Calculated properties

Crystal; Symmetry; Theory; Magnetic moment per atom [μB/atom]
Li2BaIrCl8; P-1; r²SCAN+rVV10; 0.00